Compound & Symmetry & System & measured & Method & Remark & Result \\
\hline
TbAsO$_{4}$ & #141 & CB electrons & - & r²SCAN with spin–orbit coupling & - & max. power factor/τ (Seebeck magnitude ≥ 100 μV/K, T = 900 K) 14 ×10¹⁰ W/(m K² s) \\
CaAuSn & #44 & - & - & r²SCAN & - & electron-phonon coupling strength 0.43; relative contribution of the three lowest phonon branches to λ 28 %; SC transition temperature (Tc) 0.31 K; T$_{c}$^aniso 0.90 K; Tc (McMillan) 0.36 K; Allen–Dynes T$_{c}$ 0.37 K \\
InAlSb$_{2}$ & #122 & - & - & HSE06 with spin–orbit coupling & - & undoped Seebeck coefficient at 600 K -543 μV K⁻¹; undoped Seebeck coefficient at 900 K -355 μV K⁻¹ \\
Mg$_{14}$FeVO$_{16}$ & #47 & - & - & r²SCAN+U and HSE06 & - & frequency ω of the strongest infrared-active mode 379 cm-1; band strength A of the most intense IR absorption 5391 km/mol; total intensity of the IR-active modes 19164 km/mol; ω$_{LO}$,max 710 cm-1 \\
gamma-Ca2SiO4 & Pnma & - & - & r²SCAN & - & rms vibrational amplitude of O in the a direction at 298 K 0.088 angstrom; root-mean-square displacement of oxygen atoms along b at 298 K 0.083 angstrom; rms thermal displacement of O atoms parallel to c at 298 K 0.079 angstrom \\
CuGeAsS & R3m & electrons & - & HSE06 with spin–orbit coupling & - & S at carrier concentration 1e+18 cm⁻³ and T = 900 K -215 μV K⁻¹; S at carrier concentration 1e+19 cm⁻³ and T = 900 K -305 μV K⁻¹; S at carrier concentration 1e+20 cm⁻³ and T = 900 K -196 μV K⁻¹ \\
tetragonal WSi$_{2}$ & #139 & - & plasma energy 1.7 eV (in the basal plane, optical) & r²SCAN & - & plasma frequency 2.7 eV; square root of the mean-square Fermi velocity 0.77 ×10⁶ m/s; logarithmic average phonon frequency ω$_{log}$ 25 meV; λ-weighted rms phonon frequency √⟨ω²⟩ 32 meV; λ⟨ω²⟩ 82 meV²; phonon energy at which the cumulative electron-phonon coupling λ(ω) reaches half its total 24 meV \\
LaAg$_{2}$BiO$_{2}$S$_{2}$ & #99 & - & - & r²SCAN & signs depend on the cell's orientation & Pockels coefficient r$_{51}$ -54.1 pm/V; Pockels coefficient r$_{13}$ -4.80 pm/V; Pockels coefficient r$_{33}$ 1.50 pm/V \\
Ba3TiMoO8 & R3m & - & - & r²SCAN & - & orientationally averaged clamped-ion permittivity 3.65 \\
Tm$_{2}$NiAs$_{2}$ & #194 & CB electrons & - & r²SCAN with spin–orbit coupling & The undoped crystal's own electrons and holes change the coefficient by 10 μV/K or more up to 10²¹ per cm³ at 300 K, up to 10²¹ at 600 K and up to 10²¹ at 900 K, and the second set's often at heavier doping and lower temperature too. Those values hang on the overlap, and on giving electrons and holes the same relaxation time. r2SCAN can close a real gap. In the DFT code and without spin-orbit coupling, HSE06 gives these bands no gap & S at carrier concentration 1e+18 cm⁻³ and T = 900 K -25 μV K⁻¹; S at carrier concentration 1e+19 cm⁻³ and T = 900 K -26 μV K⁻¹; S at carrier concentration 1e+20 cm⁻³ and T = 900 K -27 μV K⁻¹; S at carrier concentration 1e+21 cm⁻³ and T = 900 K -36 μV K⁻¹ \\
MgMn(CO$_{3}$)$_{2}$ & #148 & - & - & r²SCAN+U & - & volume per atom 9.8 Å^3/atom \\
MgNiP$_{2}$O$_{7}$ & #2 & - & - & r²SCAN+U & - & rms vibrational amplitude of Mg in the a direction at 298 K 0.076 angstrom; root-mean-square displacement of magnesium atoms along b at 298 K 0.070 angstrom; rms thermal displacement of Mg atoms parallel to c at 298 K 0.080 angstrom; rms vibrational amplitude of Ni in the a direction at 298 K 0.074 angstrom; root-mean-square displacement of nickel atoms along b at 298 K 0.069 angstrom; rms thermal displacement of Ni atoms parallel to c at 298 K 0.084 angstrom \\
CuRuF$_{6}$ & #2 & - & - & r²SCAN & - & Cu root mean square displacement (1D RMSD) at 0 K 0.043 angstrom; Ru root mean square displacement (1D RMSD) at 0 K 0.035 angstrom; F root mean square displacement (1D RMSD) at 0 K 0.064 angstrom \\
La$_{3}$ZnO$_{6}$ & #36 & - & - & r²SCAN & has imaginary modes; without LO-TO splitting & highest optical phonon frequency at Γ 551 cm-1 \\
Mg$_{3}$In$_{2}$S$_{6}$ & #146 & - & - & r²SCAN+rVV10 and r²SCAN & - & C11 60.3 GPa; C12 30.3 GPa; C13 25.3 GPa; C33 70.0 GPa; C44 16.8 GPa; C14 -0.1 GPa \\
SrCl2·2H2O & C2/c & electrons & - & HSE06 with spin–orbit coupling & - & S at carrier concentration 1e+18 cm⁻³ and T = 900 K -518 μV K⁻¹; S at carrier concentration 1e+19 cm⁻³ and T = 900 K -322 μV K⁻¹; S at carrier concentration 1e+20 cm⁻³ and T = 900 K -143 μV K⁻¹ \\